r2SCAN+rVV10 run on rhombohedral MoS2(0001) on top of HfS2(0001) finished: work of separation = 0.290 J/m², shortest distance across = 3.40 Å, interface dipole = 0.00210 eV
r2SCAN+rVV10 run on rhombohedral GeTe(11-20) on top of RbCl(100) finished: work of separation = 0.196 J/m², shortest distance across = 3.47 Å, interface dipole = 0.184 eV
r2SCAN+rVV10 run on interface between Sb(0001) and thortveitite-structured Y2Si2O7(111) (remark: this method failed a lab check: a work of adhesion's change between two substrates) finished: work of separation = 0.370 J/m², work of adhesion (at most twice the metal's surface energy) = 0.369 J/m², contact angle = 76.8 degrees
r2SCAN+rVV10 run on P63/mmc Ho(0001) on Fddd TiSi2(001) finished: work of separation = 3.09 J/m², shortest distance across = 2.70 Å, contact potential = -0.267 eV